First-principles data

## CaMoO3 (space group Pnma)
r²SCAN+U results
J_s: 0.00 T